Measurements on Ta (phase not stated) find a mean surface energy of 2.5 J/m² (at melting point). When an A15 tantalum(001) slab (8.5 Å film) is calculated with revPBE (remark: doubtful: it includes the strain energy of another functional's geometry), the surface energy per unit area is 2.63 J/m2. We ran DFT-PBE on a monoclinic NbTaO$_5$(010) slab [P2$_1$/m, monoclinic] (7.7 Å film) and found that its E$_{vac}$ − E$_{VBM}$ is 6.33 eV. When monoclinic CdPbBr$_4$ [P2/m, monoclinic] is calculated with HSE06@PBE, the calculated lowest direct band-gap energy E$_{dir}$ is 3.936 eV. We ran DFT-PBEsol on orthorhombic Ti$_2$HfN$_3$ [Immm, orthorhombic] and found that its ΔH$_f$ is -1.93 eV/atom.